* amorphous SiO2 surface with 4.1 OH groups per nm², band of the bend of OH bonded to Si (mixed with the motion of the slab's own bonds; the 3rd highest in wavenumber of 3 such; one mode per cell) at the reacting site before the step O-H* + Si(nPr)(OMe)3 → O-Si(OMe)3* + C3H8, slab model with a cell area of 1.5 nm²: r2SCAN+rVV10 (remark: not checked against measurements; one small patch, and a learned potential made the glass; less sure, as it couples to atoms that were held) infrared intensity per cell for polarization perpendicular to the surface 14 km/mol